Simulation summary

| Formula | Symmetry | Functional | Result |
|---|---|---|---|
| SnOF2 | No. 29 | r²SCAN+rVV10 | hole mass parallel to the c-axis 3.3 m_e; effective mass of holes in the a direction 6.1 m_e |
| KNaHgS2 | Cmme | r²SCAN+rVV10 | mh* along b 0.88 m_e; hole mass parallel to the c-axis 2.7 m_e; effective mass of holes in the a direction 6.1 m_e |
| Sc2WO6 | No. 150 | r²SCAN | hole eff. mass (ab plane) 8.7 m_e; hole mass parallel to the c-axis 3.5 m_e |
| FrBi(CO3)2 | C2/c | r²SCAN | hole band mass in a direction inclined at 5° to [001] 7.0 m_e; hole mass 5° off the bc-plane normal 11 m_e; mh* along b 36 m_e |